Simulation summary

La2CoPtGe4 (Amm2), (010) surface, 10.7 Å film by DFT-r2SCAN -> mean NN distance 2.569 angstrom, distance between the top and bottom atomic planes of the slab 9.208 angstrom, minimum atomic pair distance r_min 2.282 angstrom